Lu3Cu4Ge4 in Immm by r²SCAN => imaginary part of the interband dielectric function at 3 eV 17, imaginary part of the interband dielectric function at 5 eV 9.0